Calculated properties

AgCu3 [C2/m], (001) plane strained biaxially by +1.2%
functional: PET-MAD-S 1.6 (machine-learned potential)
elastic strain energy: 1.509 meV atom⁻¹
average in-plane stress (σxx + σyy)/2 (tensile > 0): 1.476 GPa

PdCuAsO [P4/nmm], (001) plane strained biaxially by -0.75%
functional: SevenNet-l3i5 (machine-learned potential)
elastic strain energy: 1.202 meV atom⁻¹
average in-plane stress (σxx + σyy)/2 (tensile > 0): -1.517 GPa

Ta2MoO8 [Cmm2], strained +6.75% in shear between [010] and [001]
functional: PET-OMat-S (machine-learned potential)
remark: doubtful: the cells may differ in a second way, such as a distortion that only some of them made, so their differences needn't come from the stated change
elastic strain energy: 10.39 meV atom⁻¹

InGa3P4 [P3m1], biaxially strained by -3% in the (10-10) plane, cell otherwise fixed
functional: GFN1-xTB (tight binding)
elastic strain energy: 24.71 meV atom⁻¹
average in-plane stress (σxx + σyy)/2 (tensile > 0): -6.118 GPa

FeCo2Ni2 [R3m], -1.5% biaxial strain in the (0001) plane
functional: MEAM (force field)
elastic strain energy: 5.993 meV atom⁻¹
average in-plane stress (σxx + σyy)/2 (tensile > 0): -5.933 GPa

Mg2Ni2Al [Immm], strained +2.25% in shear between [001] and [100]
functional: MACE-MPA-0 (machine-learned potential)
elastic strain energy: 1.067 meV atom⁻¹
shear component of the stress tensor: 0.975 GPa

Pb5Mg2Se2Te5 [R3m], (0001) plane strained biaxially by +0.5%
functional: SevenNet-0 (machine-learned potential)
elastic strain energy: 0.261 meV atom⁻¹
average in-plane stress (σxx + σyy)/2 (tensile > 0): 0.268 GPa

Fe3Al2 [Fdd2], (010) plane strained biaxially by -0.8%
functional: MEAM (force field)
elastic strain energy: 1.219 meV atom⁻¹
average in-plane stress (σxx + σyy)/2 (tensile > 0): -1.943 GPa

Ru9Al [P-6m2], (11-20) plane strained biaxially by -1.5%
functional: PET-OMat-S (machine-learned potential)
elastic strain energy: 11.29 meV atom⁻¹
average in-plane stress (σxx + σyy)/2 (tensile > 0): -8.857 GPa

W2S3Se [R3m], biaxially strained by -3.6% in the (0001) plane, cell otherwise fixed
functional: rVV10
elastic strain energy: 44.46 meV atom⁻¹
average in-plane stress (σxx + σyy)/2 (tensile > 0): -11.12 GPa

Hg6S4SeTe [P3m1], -3% axial strain in the [11-20] direction
functional: DFT (LDA)
elastic strain energy: 3.013 meV atom⁻¹
uniaxial tensile stress (negative in compression): -1.271 GPa

cubic CsPbCl3 [Pm-3m], +2% axial strain in the [110] direction
functional: DFT-PBEsol
elastic strain energy: 0.660 meV atom⁻¹
uniaxial tensile stress (negative in compression): 0.332 GPa

ZrSn2PtS8 [P3m1], uniaxial ε_[1-100] = +3%, ε⊥ = 0
functional: r²SCAN+rVV10
elastic strain energy: 8.832 meV atom⁻¹
uniaxial tensile stress (negative in compression): 4.307 GPa

Au2InGa2 [P6_3/mmc], +3% axial strain in the [0001] direction
functional: DFT (r2SCAN)
remark: doubtful
elastic strain energy: 6.711 meV atom⁻¹

tetradymite-type Bi2Te2Se [R-3m], +3% axial strain in the [11-20] direction
functional: rVV10
elastic strain energy: 4.423 meV atom⁻¹
uniaxial tensile stress (negative in compression): 1.371 GPa

Ag2Ta2Se5S [Cm], +2% axial strain in the [010] direction
functional: PET-OMAD-S (machine-learned potential)
elastic strain energy: 2.742 meV atom⁻¹
uniaxial tensile stress (negative in compression): 2.163 GPa